Computed values

Formula & System & Theory & Remark & Result \\
\hline
zinc blende Si₀.₅Ge₀.₅ & Cᵢ defect, ordered alloy phase, net charge +1, electron spin 1/2, defect symmetry ≈ C2v & DD-PBE0 on HSE06 geometries & sensitive to the k-mesh & net spin on all the C atoms 0.44 electrons; net spin on all the Ge atoms 0.30 electrons; net spin on all the Si atoms 0.26 electrons \\
Mo(110), with half a layer of O in threefold hollows (2×1) & F atom (bonded to H, and to Mo of the surface; donating an H bond to O) of intact adsorbed HF, coverage 0.89 per nm² & r²SCAN on r²SCAN+rVV10 geometries & at best metastable, as a reacted form is lower & Bader charge of F (ground state) -0.80 e; Bader charge of F (with the core hole, counting its charge) -0.07 e; adsorbate's gain of Bader electrons with the core hole (which overstates the charge transfer) 0.26 \\
monoclinic ZrO₂ & - & hybrid DFT (HSE06) & - & distance from Zr to O (the nearest O) 2.05 Å; stretching force constant between Zr and O (the nearest O) 6.0 eV/Å²; distance from Zr to O (the 2nd nearest O) 2.07 Å; stretching force constant between Zr and O (the 2nd nearest O) 5.3 eV/Å²; distance from Zr to O (the 3rd nearest O) 2.15 Å; stretching force constant between Zr and O (the 3rd nearest O) 3.5 eV/Å² \\
SiI₂OC(CH₃)(CHC(CH₃)(O))* → acac* + SiI₂* on the Si-terminated IrSi(011) surface (b < a < c) & acac: acetylacetonate & harmonic transition-state theory on RPBE//rev-vdW-DF2 & - & log10 of the forward rate constant in s⁻¹ (200 °C) 6.1; log10 of the forward rate constant in s⁻¹ (300 °C) 7.6; log10 of the forward rate constant in s⁻¹ (400 °C) 8.7; log10 of the backward rate constant in s⁻¹ (300 °C, per site at unit coverages) 7.6 \\
an isolated pair of neutral V and Cs atoms & lowest electronic state found, head-on collision, by centre-of-mass energy & scalar-relativistic LDA & not checked against measurements & distance of closest approach (at 1000 eV) 0.615 Å; distance of closest approach (at 3000 eV) 0.4361 Å \\
amorphous indium gallium zinc oxide with an atomic ratio of In:Ga:Zn = 2:1:1 & O atom (bonded to 2 In and 2 Ga; 3.34 Å from the defect) at interstitial H (charge +1; as a hydroxyl; nearest metals In at 2.7 Å, In at 2.7 Å, In at 2.8 Å, In at 3.2 Å and Ga at 3.4 Å) & DFT (r2SCAN) & such values missed their lab check; a learned potential made the glass & quadrupole coupling C_Q of ¹⁷O -2.51 MHz; field-gradient asymmetry η 0.79 \\
(111) face of bare silver & ordered monolayer of the carboxylic acid C9H18O2 (R-COOH → RCOO* + ½ H2, R = octyl), 4.63 molecules/nm², 1 per cell & rev-vdW-DF2 & this kind of calculation missed its lab check & monolayer thickness (from the uncoated surface's top atom to the molecules', not counting H) 10.8 Å \\
the third transition state in the aqueous cleavage of the Si-N bond of Si(NH2)2-NH in the ring Si(NH2)2NH(SiH2NH) (a cluster model of silicon nitride) by water & 3 further explicit waters, in pure water, associative path; at this point: Si-N breaks and H transfer & ωB97M-V/SMD//B3LYP-D4 & - & Si-N Wiberg bond order (bond to the leaving group) 0.33; intrinsic atomic orbital charge on the central Si 1.73 e; intrinsic atomic orbital charge on the leaving N -0.97 e \\
the reaction Ir(CH3C(CH2)CH3)F5* → IrF5* + CH3C(CH2)CH3* on Al/Ir-terminated IrAl(110) & - & harmonic transition-state theory on optB88-vdW//rev-vdW-DF2 & the same calculation in rev-vdW-DF2 missed its lab check on barriers; the path may rise further; only an estimate, as no saddle converged & log10 of the forward rate constant in s⁻¹ (200 °C) 9.8; log10 of the forward rate constant in s⁻¹ (300 °C) 10.3; log10 of the forward rate constant in s⁻¹ (400 °C) 10.6; log10 of the backward rate constant in s⁻¹ (300 °C, per site at unit coverages) 3.7 \\
fully H-covered Si(110) surface (one terminal H per first-layer Si) & band of the bend of SiH bonded to three Si (10 modes per cell) at the reacting site before the step Si-H* + MoO2Cl2 → Si-MoO2Cl* + HCl, supercell cross-section 1.3 nm² & rev-vdW-DF2 & not checked against measurements & infrared intensity (per cell, field normal to the surface) 6.0 km/mol \\
Mo atom adsorbed on the Si-terminated (112) surface of tetragonal MoSi₂ & - & r²SCAN+rVV10//rev-vdW-DF2 & the same calculation in rev-vdW-DF2 missed its lab check & formation energy (against Mo(s)) 0.64 eV \\
gas-phase oxidative-addition pathway from RhH(CO)₃ + H₂O to RhH₂(OH)(CO)₃ & - & CCSD(T)//ωB97X-D3(BJ) & the same calculation in ωB97M-V missed its lab check on transition metals' reaction enthalpies; a species has a lower, rearranged form & reaction enthalpy at 298 K 76.4 kJ/mol \\
Mo(NH)Cl₂* dissociation to MoNCl₂* and H* on the Mo/N termination of β-Mo₂N(001) & - & optB88-vdW//rev-vdW-DF2 & the same calculation in rev-vdW-DF2 missed its lab check; the barrier may be too low, as DFT didn't follow the whole path & activation barrier from the adsorbed reactant 0.94 eV \\
In-Zn-O in the amorphous phase (In:Zn at. ratio 1:1) & In atom (bonded to 6 O at 2.06 to 2.23 Å), pristine, quenched model 1 & r²SCAN with semicore states & such values missed their lab check, which had only other elements; a learned potential made the glass & quadrupole coupling C_Q of ¹¹⁵In 151 MHz \\
gas-phase reaction H2O + Si(NH2)4 → NH3 + Si(OH)(NH2)3 & second reactant: a molecular model of an amino group; surface modeled: silicon nitride & PBE0-D3(BJ)//ωB97X-D3(BJ) & not checked against measurements & activation enthalpy at 298 K (from separated reactants, singlet path) 64.7 kJ/mol \\
gaseous Ta(NtBu)(NEt2)3⁺ & doublet, cation of: (tert-butylimido)tris(diethylamido)tantalum (TBTDET) & ωB97X-D3(BJ) & - & shortest Ta-N distance (center to ligand) 1.765 Å; longest Ta-N distance (center to ligand) 2.160 Å; smallest N-Ta-N angle 99 degrees; largest N-Ta-N angle 117 degrees \\
amorphous SiO₂ sandwiched between Ru(0001) electrodes with 1.1 additional O atoms/nm² & O atom (bonded to 2 Si at 1.59 to 1.62 Å with an angle of 161°; 5.0 Å into the amorphous SiO2 from the electrode's outer plane) in a stack & PBEsol ΔSCF on r²SCAN geometries & atoms' shifts narrowly missed their lab check; one small model of the interface; the oxide's binding energies are probably too high & core-level O 1s binding energy (from the Fermi level, calibrated to one measured line) 532.85 eV \\
reaction Al(CH3)3* → Al(CH3)2* + CH3* on Al-terminated θ-CuAl2(001) precovered with 1.6 dmap per nm² & 1.83 nm² cell, dmap: 1-dimethylamino-2-propoxide & harmonic transition-state theory on optB88-vdW//rev-vdW-DF2 & the same calculation in rev-vdW-DF2 missed its lab check on clean surfaces' barriers; the layer rearranges into a higher form than its reference, and a lower one may exist; may be too fast, as any rise to the separated fragments isn't counted & log10 of the forward rate constant in s⁻¹ (200 °C) 8.5; log10 of the forward rate constant in s⁻¹ (300 °C) 9.2; log10 of the forward rate constant in s⁻¹ (400 °C) 9.7; log10 of the reaction probability per collision from the gas (300 °C, if the layer doesn't block it) -0.1 \\
organosilicate glass (SiCOH) with CH3/Si = 1 (Si₂₂C₂₂O₃₃H₆₆ model) & reaction Si-O + NH3 → Si-NH2 + H-O of one molecule with one Si-O bond, at a typical Si–O–Si linkage of 150°, breaking bond 1.62 Å, target Si bonded to 3 O and 1 C, leaving O to 2 Si & transition-state theory on r²SCAN+rVV10 & not checked against measurements; the glass is a bond-switching model; no tunnelling or back reaction & log10 of the prefactor in s⁻¹ (including the zero-point term, 900 °C) 11.5 \\
reaction HfCl₃(NH₃)(g) + e⁻ → HfCl₂(NH₃)⁻(g) + Cl(g) & - & CCSD(T)//ωB97X-D3(BJ) & not checked against measurements & thermochemical threshold energy at 0 K 4.60 eV \\
gas-phase dissociative ionization e⁻ + SiMe2(OEt) → SiMe2⁺ + OEt + 2 e⁻ & - & PBE0-D3(BJ)//ωB97X-D3(BJ) & not checked against measurements; a structure keeps a stray imaginary mode & thermochemical threshold energy at 0 K 11.29 eV \\
gaseous Ru(EtCp)Me(CO)2 & name: dicarbonyl(ethylcyclopentadienyl)(methyl)ruthenium & B2GP-PLYP-D3(BJ)//ωB97X-D3(BJ) & not checked against measurements; an electronic state is unsure & vertical ionization energy 8.29 eV \\
interstitial H near the interface of GeO2 on Ge(001) & 0.8 Å into the amorphous GeO2 from interface 1, bonded to 1 O at charge +1, bonded to 1 O at charge -1 & hybrid DFT (HSE06) & one site in one model; one charge is only metastable; the H stays a proton, with its electrons on the stack's own atoms; this method missed its lab check; includes rebonding & vertical level above valence band of Ge (charge 0 to +1) -0.10 eV; relaxation energy after the vertical transition (charge 0 to +1) 0.96 eV; mass-weighted displacement ΔQ between the charge states (+1/0) 15.7 amu^½ Å \\
acid dissociation equilibrium [Ni(H₂O)₆]³⁺ ⇌ [Ni(OH)(H₂O)₅]²⁺ + H⁺ in water & - & ωB97M-V/SMD//B3LYP-D4 with no outer waters and a literature proton hydration energy & this method missed its lab check; the method's mean absolute error on like measurements is 4.1 log units; a ligand is largely a radical, so the oxidation state is only formal & pKa at 25 °C -19.6; standard Gibbs energy of reaction at 25 °C -111.8 kJ/mol \\